Calculated properties

formula & case & method & remark & d$_{min}$(Al–S) for Al with CN = 6 [angstrom] & distance from 6-coordinate Al to its farthest S neighbor [angstrom] & d$_{min}$(Al–Se) for Al with CN = 6 [angstrom] & distance from 6-coordinate Al to its farthest Se neighbor [angstrom] & d$_{min}$(In–S) for In with CN = 4 [angstrom] & distance from 4-coordinate In to its farthest S neighbor [angstrom] \\
\hline
an α-In2Se3-type monolayer of AlInS2Se (S-Al-Se-In-S from the bottom) & the polar form is the one with its fourfold metal below, uniform polarization reversal at fixed lattice, at the transition state & r2SCAN+rVV10 & not checked against measurements & 2.36 & 2.44 & 2.64 & 2.87 & 2.47 & 2.51 \\